Simulation summary

* spinel cobaltosic oxide: r2SCAN+rVV10//rev-vdW-DF2 (remark: not checked against measurements; open d shells are described poorly without a U) E_f -1.43 eV/atom; vs measured: formation enthalpy -891 kJ/mol
* Mo (110), bare, reaction Hf(NMe2)4 → C8H23HfN4* + H* (by C-H scission; Hf(NMe2)4 = tetrakis(dimethylamido)hafnium) at a full inhibitor layer of ethanol (bound by EtOH → C2H5O* + ½ H2; 5.9 per nm²), less one molecule per cell,, simulation cell cross-section 1.54 nm²: rev-vdW-DF2//r2SCAN+rVV10 (remark: not checked against measurements; the reference layer relaxed to a lower form) energy of the transition state with respect to the separated reactants 0.78 eV, transition-state energy relative to the adsorbed state 1.33 eV, inhibitor-induced shift in transition-state energy (inhibited minus uninhibited surface, each at its best site) 3.60 eV, ΔE_rxn (separated reactants → adsorbed products) -0.22 eV